First-principles data

Ru(acac)(CO)2* → Ru(CO)2* + acac* on Ru(10-15), acac: acetylacetonate
functional: RPBE//rev-vdW-DF2
remark: the barrier may be far too high, as the path may not begin at the reactant's lowest pose; DFT didn't follow the whole path
activation barrier from the adsorbed reactant: 0.70 eV

reaction C2* → 2 C* on Mo(110) precovered with 10.7 O per nm², 1.12 nm² cell
functional: optB88-vdW//rev-vdW-DF2
remark: the same calculation in rev-vdW-DF2 missed its lab check on clean surfaces' barriers; the layer rearranges into a higher form than its reference, and a lower one may exist; the layer has a lower arrangement that the search missed
activation barrier from the adsorbed reactant: 0.81 eV

COH(ads) → CO(ads) + H(ads) on the Rh(111) surface
functional: rev-vdW-DF2
remark: this method missed its lab check
activation barrier from the adsorbed reactant: 0.99 eV